Calculated properties

* Zr₄Ru₂NiGa in R3̄m, uniaxially strained by -0.8% along [0001]: PBEsol calculated bandgap energy 0.00 eV
* HfZrVS₆ in P3m1: LDA largest atomic spin magnetic moment 1.043 Bohr magnetons